Task: estimate the optB88-vdW//rev-vdW-DF2 result for N2 adsorbed on the Rh(111) surface with 1.9 preadsorbed acetylacetonate ligands per nm² (1.57 nm² cell, acac: acetylacetonate) (remark: the same calculation in rev-vdW-DF2 missed its lab check on clean surfaces).
Answer: chemisorption or physisorption energy (negative if bound) -0.71 eV